First-principles data

HSE03 run on BaSiO3 (R-3m), -0.75% biaxial strain in the (0001) plane finished: theoretical lowest direct bandgap = 5.587 eV